First-principles data

Compound & Space group & System & Theory & Mean electron effective mass [electron masses] \\
\hline
zinc thiochromite (ZnCr₂S₄) & Fd3̄m & at the lattice parameters of CdCr₂S₄ & r2SCAN+rVV10 & 0.31 \\